Calculated properties

We ran ωB97M-V//ωB97X-D3(BJ) on the gas-phase dissociation ScEt2(OH)⁻ (rearranged) → ScEt(OH)⁻ + C2H5 (remark: not checked against measurements) and found that its dissociation energy at 0 K is 2.37 eV.
We ran optB86b-vdW on a bilayer of GaSe-type Ga2SSe (S-Ga-Ga-Se from the bottom) on GaS in AbbA CbbC stacking (sites lettered from the bottom, anions in capitals, strained to a common lattice) (remark: not checked against measurements; sensitive to the choice of valence shells) and found that its ΔE relative to AbbA BaaB stacking is -1.96 meV per unit cell and its interlayer distance between facing atomic planes is 3.087 Å.
When an extra Re atom in amorphous Ru50Ti50 (relaxed from the largest voids, mean over sites) is calculated with RPBE on r²SCAN geometries (remark: not checked against measurements; a learned potential made the glass), the E_sol vs. bulk Re is 0.86 eV.
When a C atom (in C14H17Ru; bonded to 3 C and Ru; one of 2 alike) of reacted Ru(EtCp)2 (split into C14H17Ru (on Ta) and H (on Ta)) on clean (110) surface of tantalum (coverage = 0.81/nm2) is calculated with r²SCAN+rVV10 (remark: other products may be lower), the minimum C–C bond length is 1.40 Å, the largest bonded C–C distance is 1.49 Å, the carbon–ruthenium bond length is 2.43 Å and the height along the surface normal, measured from the adsorbate-free slab's topmost heavy atom is 3.4 Å.
We ran transition-state theory on RPBE with r²SCAN+rVV10's prefactor on a single Co adatom on Cu-substituted Ru(0001) (Cu in 1/4 of the top layer) (remark: not checked against measurements; the added element's arrangement is assumed) and found that its rate constant k_hop(25 °C) per path, easiest direction is 5.9 s⁻¹, its rate constant k_hop(100 °C) per path, easiest direction is 1300 s⁻¹, its rate constant k_hop(250 °C) per path, easiest direction is 640000 s⁻¹ and its rate constant k_hop(400 °C) per path, easiest direction is 1.9e+07 s⁻¹.
When the reaction Ge(OH)F₂-GeH₃ + HF₂⁻ (Ge-Ge cleavage, aqueous, Ge cluster model) (explicit solvation by 3 further H2O, 1 mol dm⁻³ etchant, by an associative mechanism) is calculated with ωB97M-V/C-PCM//B3LYP-D4 (remark: this method missed its lab check; the change with temperature is unreliable; B3LYP-D4 and ωB97M-V disagree, so the saddle may be misplaced; ωB97M-V's barriers for Ge and SiGe are far above those from measured etch rates), the log10 of the pseudo-first-order Eyring rate constant per bond in s⁻¹ at 80 °C and 1 mol/L etchant is -8.0.
When the Sn_3 cluster on a 1T-SnS₂ monolayer (unreacted on the surface) is calculated with PBEsol (remark: the same calculation in r2SCAN+rVV10 missed its lab check), the flat-lying to heaped or upright conversion energy is 0.82 eV.
When Mnᵢ in 3C-SiC (F-43m) (q = +2, S = 5/2, without phonon–carrier scattering, n_def = 1×10²⁰ cm⁻³) is calculated with r²SCAN + T-matrix and Boltzmann transport (remark: this method missed its lab check on dopants that give free carriers; the defect's scattering is probably a little low; leaves out scattering by the defect's spin or reorientation; may not be converged in the phonon mesh), the LTC at 300 K with the defect modelled as massless and altering only the interatomic force constants is 315 W/m-K.
We ran ωB97M-V//r²SCAN+rVV10 on the reaction Hf(OCH3)2* + 2 F* → HfF2(OCH3)2(g) at the added Hf atom (originally bonded to 6 F) on HfF₄(100) + 1 HfF₄ unit (cell area 1.52 nm²) (remark: not checked against measurements) and found that its energy cost of releasing the etch product from the surface into the gas phase is 2.94 eV.
We ran HSE06 on the V_Ga-N_P complex in cubic GaP (energetically preferred configuration in each charge state) (remark: not checked against measurements) and found that its E_f(strained) − E_f(unstrained) for q = -1 at EF = E_VBM, hydrostatic ΔV/V0 = -1.5% is -197 meV, its E_f(strained) − E_f(unstrained) for q = -1 at EF = E_VBM, hydrostatic ΔV/V0 = +1.5% is 170 meV, its strain-induced change in formation energy of the defect in charge state -1 with the Fermi level at the valence band maximum, most favourable orientation, (001) biaxial strain of -2% is -451 meV, its strain-induced change in formation energy of the defect in charge state -1 with the Fermi level at the valence band maximum, most favourable orientation, (001) biaxial strain of +2% is 54 meV, its change in defect formation energy at -1% strain under uniaxial stress along [110] for charge state -1, most favorable orientation, Fermi level at the VBM is -191 meV and its change in defect formation energy at +1% strain under uniaxial stress along [110] for charge state -1, most favorable orientation, Fermi level at the VBM is -21 meV.
We ran r²SCAN on Ga₂O₃ (R-3c) (corundum phase, relaxed shear deformation on the (0001) plane in the [2-1-10] direction) and found that its relative volume change at 15.1% shear strain is 2.1 %, its relative volume change at 15.8% shear strain is 2.3 %, its relative volume change at 16.2% shear strain is 2.5 %, its relative volume change at 16.6% shear strain is 2.8 % and its relative volume change at 17.5% shear strain is 5.3 %.
We ran HSE06 ΔSCF on r²SCAN geometries on the O atom (of those within 4 Å) whose 1s level changes most at an O vacancy (charge 0) in amorphous In-Zn oxide (In:Zn = 1:1) (remark: not checked against measurements; a learned potential made the glass; some sites may ionize in a larger cell; some sites aren't minima in HSE06; some sites include a lasting rearrangement of the glass) and found that its mean O 1s binding-energy shift of the 7 sites coordinated by 1 In and 3 Zn, referenced to the mean for O in the defect-free film is 0.12 eV.
We ran HSE06 on the Ge_Al-Ge_Al complex in alpha-Al₂O₃ (R-3c) (charge +1, spin 1/2, about C3 symmetry, nucleus: Al with 6 O at 1.83 to 2.00 Å, 3.4 Å from the atom with the most spin, mean of 3 alike) (remark: this charge is never the stable one; the isotropic part lacks core polarization) and found that its aluminum-27 A-tensor principal value closest to zero is 3.57 MHz, its intermediate-magnitude principal value of the ²⁷Al hyperfine tensor is 3.88 MHz and its largest-magnitude principal value of the ²⁷Al hyperfine tensor is 6.13 MHz.
When the Te_Si-Au_Si complex in diamond cubic Si (charge +1, spin 1, about C3v symmetry, nucleus: Si with 3 Si at 2.32 to 2.34 Å and 1 Au at 2.40 Å, 2.4 Å from the atom with the most spin, mean of 3 alike) is calculated with PBEsol on HSE06 geometries (remark: the ground state is unsure), the site spin magnetisation (Voronoi-cell integration) is 0.205 electrons.
When an O atom (bonded to 3 Ga; 3.28 Å from the defect) at an O vacancy (charge 0; the missing O was bonded to 1 In and 2 Ga; nearest metals In at 1.8 Å, Ga at 1.8 Å, Ga at 3.0 Å, Ga at 3.1 Å and Ga at 3.5 Å) in amorphous In-Ga oxide (In:Ga = 1:5) is calculated with HSE06 on r²SCAN geometries (remark: such values missed their lab check; a learned potential made the glass), the ¹⁷O quadrupole coupling constant (C_Q) is 5.71 MHz.
We ran HSE06 on r²SCAN geometries on an O atom (bonded to 3 Ga; 2.47 Å from the defect) at an O vacancy with two H 2.7 and 4.2 Å away (charge +2; as one H on metal and a hydroxyl; the missing O was bonded to 3 Ga; the metals nearest to the vacant site are Ga at 2.0 Å, Ga at 2.1 Å, Ga at 2.4 Å, Ga at 2.8 Å and Ga at 3.4 Å) in amorphous Ga-Zn oxide (Ga:Zn = 5:1) (remark: such values missed their lab check; a learned potential made the glass) and found that its ¹⁷O quadrupole coupling constant (C_Q) is 5.72 MHz.
We ran HSE06 on an O atom (bonded to 3 Ga at 1.89 to 2.09 Å and 1 In at 2.41 Å; 2.3 Å from the defect's centre; 6.5 Å into the amorphous InGa3Zn2O8 from the interface) at an O vacancy (charge 0; 6.5 Å into the amorphous InGa3Zn2O8 from the interface) in a stack of amorphous InGa₃Zn₂O₈ capped with amorphous Al₂O₃ (remark: one small model of the interface) and found that its net charge on O from ground-state IAO population analysis is -0.77 e.
We ran r²SCAN+rVV10 on N₂H₄ precursor or reactant on a fluorinated monoclinic ZrO₂(-111) surface with 18.0 fluorine atoms per nm² (0.75 intact molecules per nm²) (remark: not checked against measurements; the surface is metastable, as it has a lower form; a bond of the surface opens) and found that its adsorption energy (negative if bound) is -1.52 eV.
When an Zr atom dissolved interstitially in amorphous Cu₅₀Ta₅₀ (largest interstitial voids as initial sites, relaxed, arithmetic mean over sites) is calculated with r²SCAN (remark: this method missed its lab check; a learned potential made the glass; other atoms move most in some hops; single hops understate the barrier to diffusion), the lowest barrier for a single hop is 1.44 eV.
When AlH(CH3)2 adsorbed on Al-terminated Al3Ta(110) precovered with 7.2 Br per nm² (1.4 nm² cell) is calculated with optB88-vdW//rev-vdW-DF2 (remark: the same calculation in rev-vdW-DF2 missed its lab check on clean surfaces; the surface itself rearranges; the layer rearranges into a lower form than its reference; may include a further rebuilding of the surface), the adsorption energy E_ads (negative = bound) is -1.20 eV.
We ran HSE06 on the Na_Mg-Na_Mg complex in rock-salt MgO (charge -1, spin 1/2, about C2v symmetry, nucleus: O with 6 Mg at 2.11 to 2.19 Å, 2.64 Å from the atom with the most spin) (remark: HSE06, which gave the structure, may spread the hole too far) and found that its PAW-sphere p spin population of the atom is 0.172 electrons.
When a C atom (in C6H17N2Si; bonded to 3 H and N; C-N 1.49 Å) of reacted SiMe2(NMe2)2 (split into C6H17N2Si (on N and Si) and H (on N)) on bare β-Si₃N₄ (0001) surface (coverage = 0.67/nm2) is calculated with r²SCAN+rVV10 (remark: the surface is metastable, as it has a lower form; other products may be lower), the carbon–hydrogen bond length is 1.09 Å and the height along the surface normal, measured from the adsorbate-free slab's topmost heavy atom is 1.9 Å.
When Os_Hf in m-HfO₂ (charge +2, spin 1, about C1 symmetry, nucleus: O with 1 Os at 1.97 Å and 2 Hf at 2.12 Å, 1.97 Å from the atom with the most spin) is calculated with r²SCAN on HSE06 geometries (remark: in a test radical the isotropic part was over 25% off the all-electron value), the ¹⁷O hyperfine coupling (Axx + Ayy + Azz)/3 is -6.44 MHz and the electron–nuclear dipolar coupling constant T for ¹⁷O (A∥ = A_iso + 2T) is -3.88 MHz.
We ran r²SCAN+rVV10 on the band of the O-H stretch of hydrogen-bonded OH bonded to two Zn (one mode per cell) at the reacting site after the step O-SiH2(NEt2)* + H2O → O-SiH2(OH)* + HNEt2 (earlier: SiH2(NEt2)2 binds at O-H and loses NEt2 as HNEt2) on amorphous InGaZnO₄ slab bearing 6.9 OH per square nanometer of surface (simulation cell of 1.2 nm²) (remark: one small patch, and a learned potential made the glass; the product may have lower forms) and found that its bond length averaged over the stretching bonds is 0.970 Å, its Cartesian spring constant between the bonded atoms along the internuclear axis is 46.1 eV/Å² and its hydrogen-to-oxygen distance in the hydrogen bond is 2.07 Å.